Simulation summary

r2SCAN predicts that Nd3IrO7 (Pm, monoclinic) has an electron density of states mass of 8.0 m_e, an effective density of conduction states at 300 K of 5.7e+20 per cm³, a distance to the next conduction band of its spin of 0.17 eV, a hole mass of 3.4 m_e, a hole density of states mass of 4.1 m_e and an effective density of valence states at 300 K of 2.1e+20 per cm³. r2SCAN + SOC predicts that CH2N4 (P1, triclinic) has a valence spin splitting of 0.00 meV and a conduction spin splitting of 0.00 meV.